First-principles data

K2NiF4-type La2CoO4; r2SCAN+U (remark: without LO-TO splitting); ω_max(Γ): 674 cm⁻¹